DFT results

Compound & Symmetry & Case & Theory & Remark & Result \\
\hline
Si$_3$H$_8$* → SiH$_3$SiH$_2$SiH$_2$* + H* on the Si-terminated (10$\bar{1}$1) surface of hexagonal MoSi$_2$ & - & - & optB88-vdW//rev-vdW-DF2 & the same calculation in rev-vdW-DF2 missed its lab check; the saddle has no imaginary mode on a rigid slab; the saddle is mainly another motion than the bond's breaking & activation barrier from the adsorbed reactant 0.33 eV; energy of the transition state relative to the gas-phase reactant -0.29 eV \\
bare (111)-oriented rhodium surface & - & surface Rh atom (bonded to 9 Rh, and to Cl of the adsorbate; level with the adsorbate-free surface's top heavy atom; one of 3 alike) beside adsorbed atomic Cl, adsorbate coverage of 1.01 per nm² & RPBE ΔSCF on r2SCAN+rVV10 geometries & - & core-level Rh 3d5/2 binding energy (from the Fermi level, calibrated to one measured line) 306.87 eV; core-level Rh 3d5/2 binding-energy shift (relative to the substrate's own line) -0.35 eV \\
(101) surface of α-cristobalite SiO$_2$ with a single-silanol density of 4.9 nm⁻² & - & O atom (in Cl3H2HfO3Zr; bonded to Zr and Hf) of the adsorbed product of the step Hf-O-H* + ZrCl4 → Hf-O-ZrCl3* + HCl (earlier: HfCl4 binds at O-H and loses Cl as HCl, then H2O replaces the grafted group's Cl with OH, releasing HCl (three times)), adsorbate coverage of 0.61 per nm² & PBEsol ΔSCF on r2SCAN+rVV10 geometries & its lab check passed, but had no case like this; the product may have lower forms & core-level O 1s binding energy (from the vacuum level of the adsorbate-free surface, calibrated to one measured line) 536.53 eV; core-level O 1s binding-energy shift (relative to the substrate's own line) -1.42 eV \\
cuprite (Cu$_2$O) & - & Sb atom occupying a Cu lattice site (SbCu) & r2SCAN with HSE06 band edges & - & highest stable charge 2 e \\
3C-CSi & - & Ni atom occupying a Si lattice site (NiSi), q = +2 & r²SCAN & - & displacement of Ni from the lattice site 0.00 Å \\
amorphous InGaZnO4 of low density (5.24 g/cm³) & - & O atom (neighbours Ga at 1.83 Å (which has 4 O), Ga at 1.89 Å (4 O), Zn at 1.94 Å (4 O)), defect-free, quenched sample 4 & LAK ΔSCF on r2SCAN geometries & not checked against measurements; a learned potential made the glass & core-level O 1s binding-energy shift (relative to its element's mean in the defect-free film) 0.09 eV \\
CH$_3$OH on F/Ir(111) at an F precoverage of 11.6 atoms/nm² & - & slab cell with a surface area of 1.03 nm² & rev-vdW-DF2 & - & net Bader charge on the adsorbate 0.28 e; work function change on adsorption -0.96 eV; highest harmonic wavenumber of the adsorbate 3049 cm-1 \\
diamond cubic Si & Fd-3m & interstitial Cr, charge +1, spin 5/2, about Td symmetry, nucleus: Si with 4 Si at 2.33 to 2.35 Å, 4.8 Å from the atom with the most spin, mean of 4 alike & PBEsol on HSE06 geometries & - & net spin on the atom (in its Voronoi cell) 0.023 electrons \\
bare W(110) & - & reaction [C2H5O]* + HfCp2Me2 → Me* + [C2H5O]Hf(C5H5)2Me (HfCp2Me2 = bis(cyclopentadienyl)dimethylhafnium) at a full inhibitor layer of ethanol (bound by EtOH → C2H5O* + ½ H2; 6.7 per nm²), 1.48 nm² cell & optB88-vdW//r2SCAN+rVV10 & not checked against measurements & reaction energy (from the separated reactants to the adsorbed products) -0.20 eV \\
gas-phase reaction ZrCp2(OMe)2 → ZrCp2(OMe) + OMe & - & - & ωB97M(2)//PBE0-D3(BJ) & not checked against measurements & bond dissociation enthalpy at 298 K 393.3 kJ/mol \\
MnP-type NiSi(010) under a thin melt-quenched SiC layer & - & layer of 44 atoms per nm², mean of 2 samples, 114 Å² surface cell & r²SCAN & not checked against measurements; a learned potential made the layer & fraction of reflected electrons that keep their in-plane wavevector 0.34; fraction of electrons reflected into another band 0.63 \\
Σ39 (752)[-111] symmetric tilt grain boundary in CsCl-type NiAl & - & - & r²SCAN & not checked against measurements; the cut leaves faces that lie above the crystal's plain ones & work of separation 2.97 J/m² \\
CH$_3$CH$_2$CH$_2$CH$_2$* dissociation to CH$_3$CH$_2$CH$_2$CH* + H* on the NiSi(111) surface exposing both Ni and Si & - & - & optB88-vdW//rev-vdW-DF2 & not checked against measurements & reaction energy (each species adsorbed separately) 0.14 eV \\
amorphous 2:1:1 indium-gallium-zinc oxide & - & O atom (neighbours Ga at 1.92 Å (which has 5 O), In at 2.08 Å (6 O), In at 2.11 Å (6 O)), quenched, defect-free, sample ID 4, 1 eV broadening applied, energy calibrant: measured ZnO peak & r2SCAN with half a core hole & not checked against measurements; a learned potential made the glass & peak cross-section of the O K-edge absorption (1st of 4 peaks) 0.88 Mb; peak cross-section of the O K-edge absorption (2nd of 4 peaks) 0.84 Mb; peak cross-section of the O K-edge absorption (3rd of 4 peaks) 0.97 Mb; peak cross-section of the O K-edge absorption (4th of 4 peaks) 0.55 Mb \\
anatase-phase TiO$_2$/HfO$_2$ superlattice with (001) interfaces & - & 1 and 1 cation planes in turn, stress-free, space group C2, the ideal anatase cell's axes a ≤ b, single domain at 0 K and fixed strain & DFT-LDA & the same calculation in r2SCAN+rVV10 missed its lab check; the cell is polar, so this may be a frozen ferroelectric's response & mean static permittivity 48.5; static permittivity normal to the layers 21.9; static permittivity along a 61.6; static permittivity along b 61.6; static permittivity along c 22.2 \\
am-Al$_2$O$_3$ with a surface OH concentration of 7.2 per nm² & - & F atom (in C2F3O2; bonded to C; one of 3 alike) of reacted CF3COOH (split into C2F3O2 (on Al) and H (on O)), adsorbate coverage of 0.90 per nm² & HSE06 ΔSCF on r2SCAN+rVV10 geometries & not checked against measurements; one small patch, and a learned potential made the glass; the surface is metastable, as it has a lower form; other products may be lower & core-level F 1s binding-energy shift (relative to F bonded to C in gaseous CF3COOH) -1.04 eV \\
bare Ru(0001) & - & reaction MoCl5 → MoCl4* + Cl* at a full inhibitor layer of (dimethylamino)trimethylsilane (bound by SiMe3(NMe2) → SiC5H14N* + ½ H2; 1.9 per nm²), less one molecule per cell,, 1.57 nm² cell & optB88-vdW//r2SCAN+rVV10 & not checked against measurements; its electronic state is in doubt & transition-state energy (relative to the separated reactants) -4.94 eV; activation barrier (from the adsorbed state) 0.43 eV; shift of the transition-state energy by the inhibitor (inhibited less uninhibited surface, each at its best site) 0.02 eV \\
surface reaction CNH$_2$(ads) → NH$_2$(ads) + C(ads) on Mo/N-terminated β-Mo$_2$N(001) & - & - & optB88-vdW//rev-vdW-DF2 & the same calculation in rev-vdW-DF2 missed its lab check & activation barrier from the adsorbed reactant 0.57 eV \\
the gas-phase ion-pair formation e⁻ + CuClBr → CuCl⁺ + Br⁻ + e⁻ & - & - & CCSD(T)//ωB97X-D3(BJ) & not checked against measurements & thermochemical threshold energy at 0 K 8.88 eV \\
amorphous In-Ga-Zn oxide (In:Ga:Zn = 4:1:1) & - & O atom (bonded to 3 In and 1 Ga; 2.61 Å from the defect) at an O vacancy holding two H (charge 0; as two H on metals; the missing O was bonded to 2 In, 1 Ga and 1 Zn; nearest metals Ga at 2.0 Å, In at 2.4 Å, Zn at 2.4 Å, In at 2.5 Å and In at 3.2 Å) & HSE06 on r2SCAN geometries & such values missed their lab check; a learned potential made the glass & quadrupole coupling C_Q of ¹⁷O -1.33 MHz \\
hydroxylated anatase TiO2(001), with 4.7 terminal OH per nm² & - & N atom (in C6H19N2Si, which has no bond to the surface; bonded to H, 2 C and Si; donating an H bond to O) of reacted SiMe2(NMe2)2 (turned into C6H19N2Si (with H from the slab, with no bond to the surface)), coverage 0.78 per nm² & r2SCAN+rVV10 & the real surface's full reconstruction is left out; other products may be lower & bond length N-H 1.08 Å; bond length N-C 1.49 Å; bond length N-Si 1.86 Å; hydrogen-bond length from H to its acceptor (donated to O) 1.52 Å; height above the adsorbate-free surface's top heavy atom 2.1 Å \\
monoclinic HfO2 & P21/c & vacancy of O next to a vacancy of O, in its lowest form at each charge & DD-r2SCAN & the supercell may bias an open shell's anisotropy; not checked against measurements & lowest principal value of the elastic dipole (positive if it expands the crystal) (charge +1, Fermi level at the valence band top) -5.8 eV; middle principal value of the elastic dipole (positive if it expands the crystal) (charge +1, Fermi level at the valence band top) -4.3 eV; highest principal value of the elastic dipole (positive if it expands the crystal) (charge +1, Fermi level at the valence band top) -0.6 eV \\
amorphous 3:1:1 indium-gallium-zinc oxide & - & In atom (bonded to 6 O; 3.87 Å from the defect) at interstitial H (charge -1; as a hydroxyl; nearest metals In at 2.6 Å, In at 2.6 Å, In at 3.2 Å, Ga at 3.3 Å and Zn at 3.7 Å) & r²SCAN & not checked against measurements; a learned potential made the glass; metals trap two of the electrons, and in HSE06 such forms are almost never as stable as charge +1; without the cell's charged background, about 0.2 eV higher per unit of positive charge; with the core hole its sign may differ & initial-state In 1s binding-energy shift (relative to its element's mean in the defect-free film) -0.15 eV; initial-state In 1s binding-energy shift (relative to the same atom without the defect) -0.26 eV \\
lone rhodium (Rh) atom on free-standing monolayer h-BN with a six-atom vacancy (one ring) singly H-terminated at each of 6 rim atoms & - & - & RPBE on r2SCAN+rVV10 geometries & not checked against measurements; leaving the opening costs more & barrier to pass through the sheet from its deepest site 0.72 eV \\
AlTi & P4/mmm & carbon trapped by the aluminum vacancy & r2SCAN+rVV10 on rescaled r2SCAN geometries & not checked against measurements; run without spin, though r2SCAN would give the crystal moments & log10 of the vacancies per host atom needed to trap half of the C (100 °C) -3.5; log10 of the vacancies per host atom needed to trap half of the C (400 °C) -2.2; log10 of the vacancies per host atom needed to trap half of the C (800 °C) -1.7 \\
amorphous 1:2:1 indium-gallium-zinc oxide & - & O atom (neighbours Ga at 1.87 Å (which has 4 O), In at 2.11 Å (5 O), In at 2.22 Å (6 O), In at 2.58 Å (4 O); 2.07 Å from the defect) at an O vacancy (charge 0; the missing O was bonded to 3 In and 1 Ga; nearest metals In at 1.3 Å, Ga at 2.0 Å, In at 2.4 Å, In at 2.5 Å and Zn at 3.1 Å), broadening width 1 eV, energies corrected to reproduce the experimental peak in ZnO & r2SCAN with half a core hole & not checked against measurements; a learned potential made the glass & peak cross-section of the O K-edge absorption (1st of 3 peaks) 1.21 Mb; peak cross-section of the O K-edge absorption (2nd of 3 peaks) 0.75 Mb; peak cross-section of the O K-edge absorption (3rd of 3 peaks) 0.96 Mb \\
beta-Ga$_2$O$_3$ & - & oxygen divacancy (VO–VO), lowest-energy structure taken separately for each charge & r²SCAN & its two charges lie on unlike sites or axes; not checked against measurements & transition level above valence band (+2/0) 2.02 eV; pressure coefficient of the transition level's height above the valence band (+2/0) -15 meV/GPa; pressure coefficient of the transition level's depth below the conduction band (+2/0) 60 meV/GPa \\
amorphous gallium-zinc oxide (1:1 Ga:Zn) & - & Zn atom (bonded to 4 O at 1.93 to 2.20 Å), sample 2, generated by quenching, no defect introduced & LAK on r2SCAN geometries & such values missed their lab check; a learned potential made the glass & quadrupole coupling C_Q of ⁶⁷Zn 24.2 MHz \\
pseudomorphic Au film on Pd(111) & - & - & GGA-PBEsol & the same calculation in r2SCAN+rVV10 missed its lab check on wetting & energy per atom to add monolayer 1 from the unstrained bulk metal (negative if it wets) -0.36 eV; energy per atom to add monolayer 2 from the unstrained bulk metal 0.00 eV; energy per atom to add monolayer 3 from the unstrained bulk metal 0.08 eV; change in surface energy from the first monolayer, against the bulk metal -0.88 J/m²; binding energy per atom of the first monolayer against free atoms (positive if bound) 4.09 eV; energy per atom to bury the first monolayer under the substrate's top layer 0.27 eV \\
Si$_{0.5}$Ge$_{0.5}$(100)-(2×1) slab whose dimer atoms each carry one H & - & Ru atom (in C12H15Ru; bonded to H and 7 C, and to Si of the surface) of reacted (benzene)(1,3-cyclohexadiene)ruthenium (turned into C12H15Ru (with H from the slab, on Si)), adsorbate coverage of 0.82 per nm² & r2SCAN on r2SCAN+rVV10 geometries & one random arrangement of the alloy; other products may be lower & Bader charge of Ru (ground state) 0.22 e; Bader charge of Ru (with the core hole, counting its charge) -0.05 e; adsorbate's gain of Bader electrons with the core hole (which overstates the charge transfer) 0.41 \\
MoH(CO)2(a) → Mo(CO)2(a) + H(a) on the Mo(110) facet & - & - & optB88-vdW//rev-vdW-DF2 & this method puts whole depositions too far uphill & reaction energy (each species adsorbed separately) 0.02 eV \\
α-Al & - & vacancy-mediated Mg diffusion on the Al sublattice, path: the lowest for long-range travel & GGA-PBEsol & a rival form or path lies close; this method missed its lab check & migration barrier at a hydrostatic volume change of -1.5% 0.591 eV; migration barrier at a hydrostatic volume change of +1.5% 0.542 eV; migration barrier at -2% biaxial strain in the (111) plane in the most favourable orientation 0.589 eV; migration barrier at +2% biaxial strain in the (111) plane in the most favourable orientation 0.527 eV; migration barrier at -1% strain under uniaxial stress along [100] in the most favourable orientation 0.546 eV; migration barrier at +1% strain under uniaxial stress along [100] in the most favourable orientation 0.517 eV \\